DFT results

nickel monosilicide (space group No. 62), Ni–vacancy pair on the Si sublattice by r²SCAN (remark: this method missed its lab check on diffusion in compounds; its lowest form is Ni vacancy plus 2 × Ni on Si's site; uses lower magnetic states in which it wasn't relaxed) -> E_f,eff (300 °C, stoichiometric composition) 3.30 eV
amorphous In-Ga-O with In:Ga = 3:1, random atom, without defects by LAK ΔSCF on r²SCAN geometries (remark: not checked against measurements; a learned potential made the glass) -> O 1s XPS binding energy shift from the oxygen average of the defect-free film, mean of the 5 sites coordinated to 3 In and 1 Ga 0.32 eV, mean O 1s core-level binding-energy shift over the 6 sites bonded to 4 In (relative to the O mean in the defect-free film) 0.10 eV, O 1s XPS binding energy shift from the oxygen average of the defect-free film, mean of the 6 sites coordinated to 1 In and 2 Ga 0.05 eV
the aqueous cleavage of the Si-Si bond of SiH3-SiH3 (a cluster model of silicon) by water, 3 further explicit waters, in pure water, direct path with no adduct by ωB97M-V/C-PCM//B3LYP-D4 (remark: this method missed its lab check; the change with temperature is unreliable) -> base-10 logarithm of the per-bond Eyring rate (s⁻¹) in neat water at 80 °C -9.5, base-10 logarithm of the per-bond Eyring rate (s⁻¹) in neat water at 160 °C -6.7
AlCl3 adsorbed on α-cristobalite SiO2(101) with 4.9 OCH3 per nm², coverage 0.61 per nm², intact by r²SCAN+rVV10 (remark: not checked against measurements; counts from the monomer, though the vapour can be largely dimers; at best metastable, as a reacted form is lower in r2SCAN+rVV10) -> adsorbate binding energy Eb (more negative = stronger binding) -1.64 eV
the Σ9 (114)[1-10] symmetric tilt grain boundary in rock-salt ZrN by r²SCAN (remark: not checked against measurements) -> grain boundary formation energy 2.28 J/m^2, area-normalized excess volume 0.77 angstrom
bare Ru(0001) surface, tetrakis(dimethylamido)hafnium adsorbed on a full inhibitor layer of diethyl sulfide (bound by Et2S → C2H5S* + C2H5*; 2.5 per nm²), simulation cell cross-section 1.57 nm² by r²SCAN+rVV10 (remark: not checked against measurements) -> molecular ΔE_ads (negative for binding) -0.89 eV
bare CoSi2(111), ending in a Si-Co-Si trilayer, surface Co atom (bonded to 7 Si, and to Si of the adsorbate; 0.5 Å below the adsorbate-free surface's top heavy atom) beside reacted SiH2(NHtBu)2 (split into C8H21N2Si (on Co and Si) and H (on Co and Si)), coverage 0.91 per nm² by PBEsol ΔSCF on r²SCAN+rVV10 geometries (remark: its lab check passed, but had no case like this; its calibration, in a metal, may not carry over; other products may be lower) -> Co 2p3/2 core-electron binding energy (CEBE) from EF on a scale anchored to one measured line 778.75 eV
the gas-phase reaction Fe(dmamp)3 → Fe(dmamp)2 + dmamp, dmamp: 1-dimethylamino-2-methyl-2-propoxo by ωB97M-V//PBE0-D3(BJ) (remark: not checked against measurements; a ground state's spin is unsure) -> ΔH_diss(298 K) of the bond 256.0 kJ mol⁻¹, ΔG (298 K, 1 bar) 188 kJ mol⁻¹, ΔG (500 K, 1 bar) 140 kJ mol⁻¹, ΔG (700 K, 1 bar) 92 kJ mol⁻¹
atomic F on the stepped Mo(321) surface, 1.8 F atoms/nm², most stable site by rev-vdW-DF2 -> F local vibrational mode (LVM) frequency, lowest of three, host frozen 121 cm-1, wavenumber ν̃ of the second highest of three localised fluorine vibrations in a static lattice 236 cm-1, highest of three vibrational eigenfrequencies with only the F atom free to move 416 cm-1
4H-silicon carbide, vacancy–H complex (Va_{Si}–H_{i}), 4H polytype, charge -2, C1 but nearly Cs symmetry, local vibrational mode: the 3rd highest of 3, a bend or wag of H across its bond to C by r²SCAN (remark: may lie within the host's longitudinal optical band) -> harmonic wavenumber shift on replacing ¹²C with ¹³C at a neighboring site 1.10 Å from the defect H atom -9.9 cm-1
gas-phase dissociative electron attachment e⁻ + SnCl(NMe2) → SnCl⁻ + NMe2 by PBE0-D3(BJ)//ωB97X-D3(BJ) (remark: not checked against measurements) -> thermochemical onset at 0 K 1.29 eV
SiH3(ads) → SiH2(ads) + H(ads) on the W(110) surface by RPBE//rev-vdW-DF2 (remark: not checked against measurements) -> ΔE_rxn (species adsorbed separately) -0.39 eV
the gas-phase dissociation Zn(NEtMe) → Zn + NEtMe by B2GP-PLYP-D3(BJ)//ωB97X-D3(BJ) (remark: not checked against measurements) -> bond cleavage energy at 0 K 0.44 eV
(111) surface of cubic (fluorite, Fm-3m) CeO2, with water at a chemical potential of -1.5 eV from a free molecule's energy at 0 K, lowest termination found by r²SCAN+rVV10 (remark: not checked against measurements) -> surface energy 1.06 J/m², water coverage 0 H2O per nm²
In3Pd2 (space group No. 164), J ⟂ [-12-10] within the (10-10) surface plane, single crystal, Fuchs-Sondheimer-type diffuse surfaces with p = 0 by r²SCAN + a Boltzmann size-effect model (remark: not checked against measurements; its bulk resistivity comes from a calculation that missed its lab check) -> resistivity of a 5 nm wide square wire at 295 K 35.1 micro-ohm cm, resistivity of a 10 nm wide square wire at 295 K 24.8 micro-ohm cm, resistivity of a 20 nm wide square wire at 295 K 18.7 micro-ohm cm
clean C54-TiSi2(001), O atom (bonded to C, and to Si and Ti of the surface) of intact adsorbed CoCp(CO)2, coverage 0.64 × 10¹⁴ cm⁻² by r²SCAN on r²SCAN+rVV10 geometries (remark: the thin slab distorts; the surface is metastable, as it has a lower form; at best metastable, as a reacted form is lower; a bond of the surface opens) -> ground-state Bader charge of O -1.30 e, final-state Bader charge of O, including the core-hole charge -0.83 e, number of electrons gained by the adsorbate on core-hole formation from Bader analysis, which overestimates the charge transfer 0.67